{"compound": "EtSH adsorbed on hydroxylated wurtzite ZnO(10-10), with 3.0 terminal OH, 3.0 bridging OH and 3.0 H2O per nm²", "system": "molecular adsorbate, areal density 0.75 nm⁻²", "method": "rev-vdW-DF2//r2SCAN+rVV10", "remark": "not checked against measurements; at best metastable, as a reacted form is lower in r2SCAN+rVV10", "ΔE_ads (negative means binding) [eV]": -0.42}
{"compound": "V_O near the a-SiO2/a-InGaZnO4 interface", "system": "in the amorphous InGaZnO4, 2.2 Å away from interface 2", "method": "TASK", "remark": "one site in one model; a metastable level in HSE06; the same calculation in HSE06 missed its lab check", "ε(+1/0) − E_VBM, a-InGaZnO4 [eV]": 1.37}
{"compound": "AB-type thermal ALD of NiAl on Al/Ni-terminated NiAl(110) (A = Ni(PF3)4, B = Al(CH3CH(CH2)CH3)3)", "system": "doses: 10 Pa for 2 s then 100 Pa for 10 s, with 5 s purges", "method": "a mean-field microkinetic model on RPBE//rev-vdW-DF2 (worse than guessing on published processes)", "remark": "this model missed its lab check; no growth of NiAl; that may be false, as this functional puts deposition too far uphill", "net growth per cycle (GPC) of Al at 400 °C [atoms/nm²]": 0.00, "net growth per cycle (GPC) of Ni at 400 °C [atoms/nm²]": 0.00}
{"compound": "4H-silicon carbide", "space_group": "P63mc", "system": "Si_C defect, C_k site, net magnetic moment 1 μB when the charge is +1 and 0 μB when it is 0", "method": "DFT-HSE06", "ε(+/0) − Ev [eV]": 0.30, "donor ionization energy (+/0) [eV]": 2.84}
{"compound": "bcc mercury", "system": "r2SCAN-optimized geometry", "method": "PBEsol + Boltzmann transport with a constant relaxation time", "remark": "the same calculation in r2SCAN missed its lab check on Hall coefficients for a constant mean free path; the lattice has imaginary phonons at 295 K in one or more functionals", "ordinary Hall effect (OHE) coefficient at 295 K (weak field, negative for electrons) [×10⁻¹⁰ m³/C]": -5.50}
{"compound": "aqueous binding of C2H6O7P2²⁻ to [Cu(H2O)6]²⁺ yielding [Cu(C2H6O7P2)(H2O)3] + 3 H2O", "system": "ligand, in any protonation state: 1-hydroxyethane-1,1-diphosphonate", "method": "r2SCAN-D4/SMD//B3LYP-D4 with 12 explicit outer waters", "remark": "the same calculation in ωB97M-V/SMD missed its lab check; the method's mean absolute error on like measurements is 1.9 log units", "decadic logarithm of the complexation constant at 25 °C": 8.8}
{"compound": "gaseous GaCl2(AsH3)", "system": "name: (arsine)dichlorogallium", "method": "binary-encounter-Bethe (BEB) theory on Hartree-Fock orbitals with an ωB97M-V threshold", "remark": "not checked against measurements", "total electron ionization cross section at 10 eV [Å²]": 0.275, "total electron ionization cross section at 12 eV [Å²]": 0.639, "total electron ionization cross section at 15 eV [Å²]": 2.46, "total electron ionization cross section at 20 eV [Å²]": 6.04, "total electron ionization cross section at 30 eV [Å²]": 10.5, "total electron ionization cross section at 50 eV [Å²]": 13.7}
{"compound": "clean (001) surface of C54-TiSi2", "system": "reaction Mo(NtBu)2(NMe2)2 → Mo(NtBu)2(NMe2)* + NMe2* (Mo(NtBu)2(NMe2)2 = bis(tert-butylimido)bis(dimethylamido)molybdenum), 1.57 nm² slab cell, gas phase at 10 Pa", "method": "transition-state theory on rev-vdW-DF2//r2SCAN+rVV10", "remark": "this method missed its lab check on sticking probabilities; an upper limit; includes a rearrangement of the surface; no saddle was found; other bonds change too; the adsorbed molecule has a nearly broken bond; the slab has a lower form", "log₁₀ of the net reaction rate per surface site (s⁻¹) at 150 °C, side reactions ignored": 4.2, "log₁₀ of the net reaction rate per surface site (s⁻¹) at 250 °C, side reactions ignored": 4.1, "log₁₀ of the net reaction rate per surface site (s⁻¹) at 350 °C, side reactions ignored": 4.1, "log₁₀ of the net reaction rate per surface site (s⁻¹) at 450 °C, side reactions ignored": 4.0}
{"compound": "amorphous In-Ga-Zn oxide (In:Ga:Zn = 2:3:1)", "system": "Ga atom (bonded to 4 O; 3.74 Å from the defect) at an O vacancy holding two H (charge 0; as two H on metals; the missing O was bonded to 1 In and 2 Ga; nearest metals Ga at 1.8 Å, In at 2.1 Å, Ga at 2.5 Å, Zn at 3.3 Å and Ga at 3.4 Å)", "method": "DFT-r2SCAN", "remark": "such values missed their lab check; a learned potential made the glass", "⁷¹Ga C_Q [MHz]": 28.6, "quadrupole asymmetry parameter η": 0.49}
{"compound": "V_O near the a-HfO2/a-SiO2 interface", "system": "2.7 Å into the amorphous HfO2 from interface 1, total charge 0, reaction: the O vacancy + H2 → 2 H on its cations", "method": "DFT-HSE06", "remark": "one path at one site in one model; an end point may not be fully relaxed; the path dips below its end; not checked against measurements", "energy of the reaction-path end point relative to the neutral site and H2 at infinite separation [eV]": -1.11}
{"compound": "free pair of neutral magnesium and niobium atoms", "system": "lowest-energy state found, separate α and β spatial orbitals", "method": "scalar-relativistic CCSD(T)", "remark": "unlike r2SCAN's", "difference between the numbers of majority- and minority-spin electrons at 1.4 Å": 1, "difference between the numbers of majority- and minority-spin electrons at 1.6 Å": 1}
{"compound": "methylated a-SiO2 (SiOCH model) with 2.8 Si-CH3 and 1.4 OH per nm²", "system": "reaction [C4H9O3P]H* + MoO2Cl2 → [C4H9O3P]MoO2Cl* + HCl at a full inhibitor layer of butylphosphonic acid (bound by BuPO3H2 + OH* → PC4H10O3* + H2O; 0.7 per nm²), surface cell area 1.45 nm²", "method": "ωB97M-V//r2SCAN+rVV10", "remark": "not checked against measurements; one patch of a glass that a learned potential made; the slab may have a lower form", "overall energy change of reaction from isolated reactants to isolated products [eV]": -0.15}
{"compound": "perovskite polymorph of KNbO3", "system": "(001) layer biaxially strained by -1%, P4mm space group, pseudocubic a axis no longer than b", "method": "DFT (LDA)", "remark": "not checked against measurements; functionals give different space groups", "average a-axis polar displacement of niobium atoms [angstrom]": 0.000, "average polar shift of Nb in the b direction [angstrom]": 0.000, "mean Nb polar displacement along the c axis [angstrom]": 0.143}
{"compound": "alpha-gallium oxide", "system": "Sc_Ga defect, each chemical potential set to the energy per atom of the pure element", "method": "rev-vdW-DF2 with HSE06 band edges", "remark": "not checked against measurements", "midgap formation energy [eV]": -3.87, "stable charge state q at midgap EF [e]": 0.00}
{"compound": "amorphous Ta2O5 with 4.7 OH/nm²", "system": "reaction O-H* + Hf(NEtMe)4 → O-Hf(NEtMe)3* + HNEtMe (Hf(NEtMe)4 = tetrakis(ethylmethylamido)hafnium), 1.27 nm² slab cell, gas phase at 10 Pa", "method": "transition-state theory on r2SCAN+rVV10", "remark": "not checked against measurements; an upper limit; one patch of a glass that a learned potential made; the slab has a lower form", "kB T² d ln k_des/dT for the gaseous product at 250 °C [eV]": 0.90, "log10(ν_des / s⁻¹) of the gaseous product at 250 °C": 18.3, "log10 k_des (k_des in s⁻¹) for the gaseous product at 250 °C": 9.6}
{"compound": "underdense amorphous InGaZnO4 of density 5.53 g/cm³", "system": "Zn atom (bonded to 4 O; 3.29 Å from the defect) at an O vacancy holding two H (charge +2; as one H on metal and a hydroxyl; the missing O was bonded to 1 In, 1 Ga and 1 Zn; nearest metals Zn at 1.9 Å, In at 2.1 Å, Ga at 2.7 Å, Zn at 3.4 Å and Zn at 3.4 Å)", "method": "HSE06 on r2SCAN geometries", "remark": "such values missed their lab check; a learned potential made the glass", "⁶⁷Zn quadrupole coupling constant (C_Q) [MHz]": 29.0}
{"compound": "bare Pt(111) surface", "system": "reaction C5H14NSi* + H2 → SiMe3(NMe2) + H* at a full inhibitor layer of (dimethylamino)trimethylsilane (bound by SiMe3(NMe2) → SiC5H14N* + ½ H2; 1.8 per nm²), 1.67 nm² slab cell, gas phase at 10 Pa", "method": "transition-state theory on optB88-vdW//r2SCAN+rVV10", "remark": "r2SCAN+rVV10 missed its lab check on layers' densities and losses", "Arrhenius parameter Ea for the rate constant from the adsorbed state at 250 °C [eV]": 0.42, "log10 k_fwd (k_fwd in s⁻¹, adsorbed reactant) at 250 °C": 8.3, "decadic logarithm of the reverse reaction rate constant, k in s⁻¹, at 250 °C": 4.7, "kB T² d ln k_des/dT for the gaseous product at 250 °C [eV]": 1.11, "log10 k_des (k_des in s⁻¹) for the gaseous product at 250 °C": 8.0, "log10 of the reactive uptake coefficient at 250 °C": -5.5}
{"compound": "TS2 for Si–C bond cleavage in Si(NH2)3-CH2SiH3 (SiCN cluster model) by aqueous OH⁻", "system": "3 further explicit waters, etchant at 1 mol/L, associative path; at this point: Si-C breaks and H transfer", "method": "ωB97M-V/SMD//B3LYP-D4", "WBI of the Si–C bond to the leaving group": 0.17, "IAO charge on the central Si atom [e]": 1.75, "IAO partial charge of the leaving carbon atom [e]": -1.22}
{"compound": "nitrided SiO2 on Si(001)", "system": "Si atom (bonded to 1 O at 1.65 Å, 1 N at 1.79 Å and 2 Si at 2.35 to 2.37 Å; 0.4 Å into the Si from the interface) in a stack", "method": "HSE06 ΔSCF", "remark": "atoms' shifts narrowly missed their lab check; one small model of the interface; the frozen core made Si's shifts 12% too large in test molecules", "Si 2p binding energy shift relative to the average inside the Si layer [eV]": 1.80}
{"compound": "clean silicon (001) 2×1 surface with one phosphorus atom just beneath the site", "system": "reaction PH3(g) → PH2* + H* (dissociative adsorption) at the two atoms of one dimer (bare Si and bare Si), 2.36 nm² supercell", "method": "r2SCAN+rVV10", "remark": "this method missed its lab check on barriers; the adsorbed state is at another site", "Ea from the adsorbed state [eV]": 0.68}
{"compound": "W(110) with a terrace Cl coverage of 3.5 nm⁻²", "system": "etch step *WOCl3 + *Cl → WOCl4(g) (the W is an adatom, and takes Cl from the terrace), 1.13 nm² supercell", "method": "r2SCAN+rVV10", "remark": "the initial surface has a lower form", "zero-point correction to the reaction energy to the separated products [eV]": 0.00}
{"compound": "an isolated pair of neutral Zn and Os atoms", "system": "lowest electronic state found, classical scattering by the repulsive part of the potential, Os striking Zn at rest, by laboratory energy", "method": "scalar-relativistic r2SCAN", "remark": "not checked against measurements", "Sn(E = 391 eV) [eV Å²]": 655, "Sn(E = 1173 eV) [eV Å²]": 1260, "Sn(E = 3910 eV) [eV Å²]": 2420, "Sn(E = 11729 eV) [eV Å²]": 4120}
{"compound": "SiClF* on NiSi(010) (Ni/Si termination, cell with b < a < c)", "method": "r2SCAN+rVV10//rev-vdW-DF2", "remark": "the same calculation in rev-vdW-DF2 missed its lab check", "formation energy relative to HF(g), SiH4(g), HCl(g) and H2(g) [eV]": -3.43}
{"compound": "monoclinic hafnium oxide", "system": "Sn_Hf–H_i pair, charge -1, atom: Hf with 7 O at 2.06 to 2.31 Å and 1 H at 2.08 Å, 2.1 Å from the defect", "method": "r2SCAN ΔSCF", "remark": "such values missed their lab check, which had only other elements; the frozen core may make Hf's shifts 10 to 20% too large", "ΔBE(Hf 4f) vs. defect-free bulk [eV]": -0.47, "initial-state Hf 4f binding-energy shift with respect to the pristine crystal [eV]": -0.31, "final-state contribution to the Hf 4f core-level shift relative to the perfect crystal [eV]": -0.16}
{"compound": "free pair of neutral magnesium and gallium atoms", "system": "in the lowest electronic state located", "method": "scalar-relativistic r2SCAN", "energy separation of the two lowest-lying electronic configurations found at an internuclear distance of 0.25 Å [eV]": 0.91, "energy separation of the two lowest-lying electronic configurations found at an internuclear distance of 0.45 Å [eV]": 0.08, "energy separation of the two lowest-lying electronic configurations found at an internuclear distance of 0.7 Å [eV]": 0.26, "energy separation of the two lowest-lying electronic configurations found at an internuclear distance of 0.8 Å [eV]": 0.40, "energy separation of the two lowest-lying electronic configurations found at an internuclear distance of 0.9 Å [eV]": 0.74, "energy separation of the two lowest-lying electronic configurations found at an internuclear distance of 1 Å [eV]": 0.98}
{"compound": "Σ3 (110) twist grain boundary in fcc Cu", "method": "DFT-r2SCAN", "remark": "not checked against measurements; a lower structure may exist; the cut leaves faces that lie above the crystal's plain ones", "work of separation (W_sep) [J/m2]": 3.07}
{"compound": "aluminum phosphide (AlP)", "space_group": "F-43m", "system": "Y_Al at the (111) intrinsic stacking fault, charge state 0", "method": "PBEsol on rescaled r2SCAN geometries (VASP)", "remark": "not checked against measurements", "segregation energy at the site closest to the fault plane (negative = bound) [eV]": -0.137}
{"compound": "WOCl4 on amorphous Al2O3 with 7.2 OH/nm²", "system": "molecular adsorbate, areal density 0.90 nm⁻²", "method": "r2SCAN+rVV10", "remark": "one small patch, and a learned potential made the glass; the surface is metastable, as it has a lower form; a bond of the surface opens", "shortest adsorbate–surface W–O distance [angstrom]": 2.22, "closest H···Cl hydrogen-bonding contact, surface O-H as donor [angstrom]": 2.42, "largest W-Cl bond length change, adsorbed minus free molecule [angstrom]": 0.061, "largest W-O bond length change, adsorbed minus free molecule [angstrom]": 0.012}
{"compound": "H-covered Si(001)-2×1", "system": "reaction PH3(g) + H* → PH2* + H2(g) (exchange with a surface group; the two bonds swap partners) at a surface Ge atom next to Si, 2.36 nm² cell", "method": "RPBE//r2SCAN+rVV10", "remark": "not checked against measurements", "Ea from the adsorbed state [eV]": 2.00, "ETS relative to separated reactants [eV]": 2.22, "reverse activation energy from the adsorbed products [eV]": 2.29, "overall activation energy, largest rise from any state to a later one, with desorption included [eV]": 2.22}
{"compound": "bixbyite indium oxide", "system": "Pt_i defect, lowest-energy structure on the migration pathway", "method": "DFT-PBEsol", "remark": "depends on the cell's size; not checked against measurements", "algebraically smallest eigenvalue of Pij, the elastic dipole tensor, in the +2 charge state with EF at the valence-band edge (positive if the crystal expands) [eV]": 7.4, "middle principal elastic dipole moment at charge +2, Fermi level at VBM (sign convention: positive expands the crystal) [eV]": 12.2, "P_max(q = +2, EF = E_VBM), largest eigenvalue of the elastic dipole tensor (positive = expansion) [eV]": 28.2}
{"compound": "polar orthorhombic (Pca21) HfO2 with Yb on 12.5% of the cation sites and compensating vacancies on 3.12% of the O sites", "system": "stress-free, Hf28Yb4O62 SQS supercell, one configuration", "method": "r2SCAN+rVV10", "remark": "not checked against measurements", "Hill-averaged bulk modulus [GPa]": 216, "Hill-averaged shear modulus [GPa]": 95}
{"compound": "Sn-substituted Hf0.5Zr0.5O2 in the antipolar orthorhombic Pbca structure (6.25% of cation sites) with uncompensated vacancies on 1.56% of the O sublattice", "system": "stress-free, Hf15Zr15Sn2O63 SQS supercell, one configuration", "method": "DFT-r2SCAN", "remark": "not checked against measurements", "calculated Eg (counting any defect levels) [eV]": 2.83}